Computed values

| Crystal | Symmetry | System | Functional | Remark | Result |
|---|---|---|---|---|---|
| NdCr2BAs | Cmcm | - | DFT (PBE) | - | lattice parameter a 3.945 Å; lattice parameter b 10.69 Å; c 7.414 Å |
| Y2Si2O7 | P2_1/m | [100] axis strained uniaxially by -1% | revPBE | - | electron effective mass 0.49 mₑ |
| TaAs2 | C2/m | - | DFT (PBE) | - | calculated E_g 0.0 eV |
| Ru6MoSi6 | P6/mmm | constrained to the Co6MoSi6 lattice | DFT (PBE) | doubtful: the average over energy may be far from the value at the Fermi level itself, and can even change the other way | electronic density of states near the Fermi level (within about 0.4 eV) 0.661 states/eV per atom |